First-principles data

PET-OMat-S (machine-learned potential) run on Al3NP2 [P3m1], v_Al^× (next to 3 N and 1 P), 24-atom supercell, referenced to the pure elements finished: formation energy = 4.46 eV
DFT-r2SCAN run on indium scandium oxide (InScO3) [R32], v_Sc^×, 40-atom supercell, referenced to the pure elements (remark: doubtful: it includes the strain energy of another functional's geometry) finished: formation energy = 14.24 eV